{"formula": "PtCuIn4", "sg": "P4/mmm, tetragonal", "xc": "r2SCAN", "bulk modulus [GPa]": 86}
{"formula": "BaB4S7", "sg": "Pmn21, orthorhombic", "xc": "r2SCAN", "bulk modulus [GPa]": 70}
{"formula": "Nb2Cu3Sb4", "sg": "P63/mmc", "xc": "r2SCAN", "bulk modulus [GPa]": 108}
{"formula": "layered perovskite NaLaTiO4", "case": "no spin", "xc": "r2SCAN", "bulk modulus [GPa]": 123}
{"formula": "NaPrTe2", "sg": "Fd-3m, cubic", "xc": "r2SCAN+rVV10", "bulk modulus [GPa]": 33}
{"formula": "Ti2NbPd", "sg": "Fm-3m", "xc": "r2SCAN+rVV10", "bulk modulus [GPa]": 160}
{"formula": "ordered AgGaTe1.5Se0.5", "sg": "C2, monoclinic", "xc": "r2SCAN+rVV10", "bulk modulus [GPa]": 51}
{"formula": "HoNiSi2", "sg": "Cmcm, orthorhombic", "xc": "r2SCAN", "bulk modulus [GPa]": 135}
{"formula": "NdSe2", "sg": "P21/c, monoclinic", "xc": "r2SCAN", "bulk modulus [GPa]": 71}
{"formula": "Ti2Sn3O10", "sg": "P42/mnm, tetragonal", "xc": "r2SCAN", "bulk modulus [GPa]": 215}
{"formula": "Sr20Ta8O39", "sg": "P1", "xc": "r2SCAN", "bulk modulus [GPa]": 109}
{"formula": "Y15PdAu16", "sg": "Fm-3m, cubic", "xc": "r2SCAN", "bulk modulus [GPa]": 93}
{"formula": "HfZr16Si7", "sg": "I422", "xc": "r2SCAN", "bulk modulus [GPa]": 123}
{"formula": "Hf2ZrN4", "sg": "Cmcm, orthorhombic", "xc": "r2SCAN", "bulk modulus [GPa]": 246}
{"formula": "GdPdPb", "sg": "P-62m, hexagonal", "xc": "r2SCAN", "bulk modulus [GPa]": 90}
{"formula": "BaCrN2", "sg": "P4/nmm", "xc": "r2SCAN", "bulk modulus [GPa]": 113}